Computed values

- reaction CCHCHCHCC* + O* → CCCHCHCC* + OH* on the Mo(321) surface: optB88-vdW//rev-vdW-DF2 (remark: not checked against measurements) reaction energy (each species adsorbed separately) 0.61 eV
- Ru(0001) (clean surface), reaction Hf(NMe2)4 → C8H23HfN4* + H* (by C-H scission; Hf(NMe2)4 = tetrakis(dimethylamido)hafnium) at a full inhibitor layer of pyridine (bound by pyridine → pyridine*; 2.5 per nm²), slab cell with a surface area of 1.57 nm²: rev-vdW-DF2//r²SCAN+rVV10 (remark: not checked against measurements; the inhibitors move aside, over an unknown barrier) reaction energy (from the separated reactants to the adsorbed products) 0.04 eV
- amorphous SiO2 with 4.1 OH per nm², reaction [C6H4N3]* + HfCl4 → Cl* + [C6H4N3]HfCl3 at a full inhibitor layer of benzotriazole (bound by benzotriazole + OH* → C6H4N3* + H2O; 2.1 per nm²), less one molecule per cell,, 1.45 nm² cell: rev-vdW-DF2//r²SCAN+rVV10 (remark: not checked against measurements; one patch of a glass that a learned potential made; the reference layer relaxed to a lower form; the slab has a lower form) reaction energy (from the separated reactants to the adsorbed products) 0.05 eV, reaction energy (from the separated reactants to the separated products) 0.71 eV